DFT results

H4LaY (P4/mmm), 1 + 1 superlattice; BEEF-vdW; ΔEf: -0.6 eV per atom
ordered Ge0.75Si0.25 (Pmma); LDA; min. optical phonon freq. at Γ (imag. as negative): 73.36 1/cm
ordered BaRhSi1.5Ge1.5 (C2), -2.25% uniaxial strain along [001]; HSE; average DOS within approximately ±0.2 eV of the Fermi level: 0.344 states/eV per atom; E(ε) − E(0): 3.767 meV per atom; uniaxial stress (tension positive): -2.748 GPa
Ga3Ge2RuSc3 (P-62m); HSE; mean atomic volume: 17 Å^3/atom
I6Mg2Zn (C2/m), on the lattice of Mg2CdI6; vdW-DF3-opt1; theoretical smallest valence-to-conduction band gap at the same k-point: 2.393 eV
ordered MgS0.6Se0.4 (Cm), -1.2% biaxial strain in the (001) plane; r²SCAN; E(ε) − E(0): 1.507 meV per atom; mean in-plane stress σ∥ (positive = tensile): -0.842 GPa
AuCNb2 (R-3m), +1.5% biaxial strain in the (10-10) plane; GGA-PBEsol; average DOS within approximately ±0.2 eV of the Fermi level: 0.491 states/eV per atom; average vF: 4.808 10⁵ m/s; E(ε) − E(0): 7.182 meV per atom; mean in-plane stress σ∥ (positive = tensile): 5.307 GPa
BeZn2Se2Te (P3m1); MS2; theoretical smallest valence-to-conduction band gap at the same k-point: 1.825 eV
HfAl2 (P6/mmm); PET-OMat-S (machine-learned potential) (remark: without LO-TO splitting); top zone-centre optical mode: 390 1/cm
SnSi4 (Imma); GGA-PBEsol; average DOS within approximately ±0.2 eV of the Fermi level: 0.162 states/eV per atom; shear modulus (VRH average): 38.05 GPa; Young's modulus (Voigt–Reuss–Hill average): 98.48 GPa; ν_VRH: 0.294; empirically estimated Vickers hardness: 5.745 GPa; polycrystalline P-wave velocity: 6.176 km s⁻¹
HgK2Se2 (I4/mmm); GGA-PBEsol; ⟨ε∞⟩: 3.708; long-wavelength refractive index n∞ averaged over polarisation directions: 1.925
ordered Rb0.5K1.5NaAs (P3m1); WC (remark: doubtful: the gap is so narrow that the bands may be crossed or inverted); theoretical energy band gap: 0.1 eV
ZrAl2 (P6/mmm), -3% uniaxial strain along [1-100]; HSEsol (remark: without LO-TO splitting); top zone-centre optical mode: 450 1/cm
AuMgSc2 (Fm-3m); LDA; average DOS within approximately ±0.2 eV of the Fermi level: 0.876 states/eV per atom; average vF: 3.025 10⁵ m/s
F6Ge4S (R3); N12-SX; theoretical energy band gap: 4.2 eV
CMgTi2 (R3m); PET-OMat-S (machine-learned potential) (remark: without LO-TO splitting); top zone-centre optical mode: 643 1/cm
MgZrFe4 (F-43m); GGA-PBEsol (remark: without LO-TO splitting); top zone-centre optical mode: 340 1/cm
P2PbZn (I-42d), +3% biaxial strain in the (001) plane; GGA-PBEsol; mean atomic volume: 24 Å^3/atom
ZnO (P3m1), +2.4% biaxial strain in the (0001) plane; QSGW; theoretical smallest valence-to-conduction band gap at the same k-point: 3.711 eV [lab value: unstrained ZnO (P63mc): band gap 3.35 eV (300 K)]
SnPtS2Te2 (P3m1); r²SCAN+rVV10 (remark: doubtful: it relaxed to a cell whose proportions differ from the given one's by over 8%); min. optical phonon freq. at Γ (imag. as negative): 24.79 1/cm
ZnAlAsO (Pca21); GGA-PBEsol (remark: doubtful); ε(0): 15
GaInSe4Zn (I-4); r²SCAN+D4; mean atomic volume: 25 Å^3/atom
2H-molybdenum ditelluride (P63/mmc), -0.5% uniaxial strain along [11-20]; PBEsol on HSE06 bands + spin-orbit coupling; electron mobility parallel to the applied stress at 300 K: 158.7 cm²/(V s); electron mobility μe at 300 K averaged over directions normal to the stress axis: 153.2 cm²/(V s); Tr(μh)/3 at T = 300 K: 109.1 cm²/(V s); hole mobility along the stress direction at 300 K: 137.4 cm²/(V s); average hole mobility perpendicular to the stress at 300 K: 94.87 cm²/(V s)
ordered CsLiS0.5Se0.5 (P4mm); optB88-vdW; mean atomic volume: 27 Å^3/atom